Computed values

At the r2SCAN level, Sn2Pb3Si3 in Amm2 (remark: doubtful: the cell and its end members may not have kept one structure) shows a mixing energy relative to Sn5Si3 and Pb5Si3 in the Amm2 structure of 41.41 meV per atom.